DFT results

Task: estimate the r²SCAN result for LuHfMnNi2 (space group No. 47) (superlattice with a 1 + 1 repeat).
Answer: magnetic moment per atom 0.73 μB/atom

Task: estimate the PBEsol result for VCrSnC (space group No. 164).
Answer: magnetic moment per atom 0.29 μB/atom

Q: What does mBEEF give for MnSeS (space group No. 164) (superlattice with a 4 + 4 repeat)?
A: The magnetic moment per atom is 1.00 μB/atom.

Task: estimate the HSE06 result for GdYIn2Al4 (space group No. 123) (superlattice with a 2 + 2 repeat).
Answer: magnetic moment per atom 0.89 μB/atom

Q: What does r²SCAN give for LaFeO3 (space group Pm-3m)?
A: The magnetic moment per atom is 0.76 μB/atom.
In the lab, LaFeO3 (orthorhombic perovskite, Pnma) shows a saturation moment per atom of 0.0088 μB (single crystal, in a saturating field, weak ferromagnetic moment of canted antiferromagnet).

Task: estimate the AM05 result for ordered Fe3Al0.5Ga0.5 (space group No. 123) (superlattice with a 1 + 1 repeat).
Answer: magnetic moment per atom 1.47 μB/atom

Task: estimate the PBEsol result for Ni4Au (space group No. 71).
Answer: magnetic moment per atom 0.45 μB/atom

Q: What does r²SCAN give for Zr2Ti2Mn3Rh (space group P4mm) (2 + 2 superlattice) (remark: doubtful)?
A: The magnetic moment per atom is 0.64 μB/atom.